DFT results

[SCAN+rVV10] NbPtCu (P-6m2): calculated band gap = 0.00 eV